{"compound": "LaSnF7", "space_group": "P21", "system": "119Sn Mössbauer spectrum", "method": "r2SCAN", "isomer shift at Sn nuclei (CaSnO3 or SnO2 standard) [mm/s]": -0.37, "tin quadrupole splitting Δ [mm/s]": 0.13, "principal component of the electric field gradient at the tin site [×10²¹ V/m²]": 1.35, "EFG asymmetry parameter η at the Sn site": 0.97}
{"compound": "orthorhombic Gd2YTaO7", "space_group": "Cmcm, orthorhombic", "method": "r2SCAN", "hole effective mass along the a axis [mₑ]": 1.1, "hole eff. mass (b direction) [mₑ]": 2.9, "hole effective mass along [001] [mₑ]": 3.5}
{"compound": "tetragonal Ga2SbP", "space_group": "I-42d, tetragonal", "method": "r2SCAN", "ratio of bulk modulus to shear modulus": 1.52, "longitudinal elastic wave velocity (v_l) [km/s]": 5.05, "sound velocity v_T (shear mode) [km/s]": 2.99, "Debye-averaged speed of sound [km/s]": 3.31, "characteristic Debye temperature Θ [K]": 341, "minimum lattice thermal conductivity κ_min [W/mK]": 0.73}
{"compound": "orthorhombic BaGdAuTe3", "space_group": "Cmcm, orthorhombic", "method": "r2SCAN+rVV10", "ΔH_f [eV per atom]": -1.4}
{"compound": "pyrite-type CuS2", "method": "r2SCAN", "bare plasma frequency ω_pl [eV]": 4.38, "v_F,rms [×10⁵ m/s]": 4.94, "λ × ρ_0 [×10⁻¹⁶ Ω m²]": 12.9}
{"compound": "trigonal CeCuGeH", "space_group": "P-3m1, trigonal", "method": "r2SCAN", "magnetic moment per atom [Bohr magnetons per atom]": 0.0}
{"compound": "orthorhombic La5Sb", "space_group": "Cmmm, orthorhombic", "method": "r2SCAN", "μ_0M_s [T]": 0.013, "spin polarization P at the Fermi energy [%]": -9}
{"compound": "BaP8", "space_group": "P-1", "method": "r2SCAN", "m_h at 38° to the (001) plane normal [mₑ]": 0.50, "effective mass of holes at 24° to the a-axis [mₑ]": 1.0, "hole effective mass at 31° from the normal to the ac plane [mₑ]": 2.5}
{"compound": "tetragonal Y3Pd2", "space_group": "P4/mbm, tetragonal", "method": "r2SCAN", "Y 4d electron count per atom (filled states)": 1.9, "normalized first moment of the occupied Y 4d projected density of states about E_F [eV]": -1.99, "Pd 4d electron count per atom (filled states)": 9.3, "normalized first moment of the occupied Pd 4d projected density of states about E_F [eV]": -3.55}
{"compound": "trigonal LaH2I", "space_group": "P-3m1, trigonal", "method": "r2SCAN with spin–orbit coupling", "spin-orbit-induced spin splitting in the valence band [meV]": 0.00, "spin-splitting coefficient α_VB [eV Å]": 0.00, "conduction-band spin splitting [meV]": 0.00, "linear spin-splitting coefficient of the conduction band [eV Å]": 0.00}
{"compound": "orthorhombic Tl3VSe2S2", "space_group": "Fmm2, orthorhombic", "method": "r2SCAN+rVV10 shifted to the HSE06 gap", "calculated offset of the absorption onset above the band gap [eV]": 0.10, "direct optical absorption onset E_onset at 10 μm⁻¹ [eV]": 2.53, "coefficient of direct absorption for 589 nm light [per μm]": 0.73, "ideal solar cell efficiency η (thickness L = 0.5 μm, direct absorption) [%]": 18.6}
{"compound": "tetragonal FrRbAu4P2", "space_group": "I-4m2, tetragonal", "method": "r2SCAN with spin–orbit coupling", "r2SCAN E_g w/ SOC [eV]": 1.14}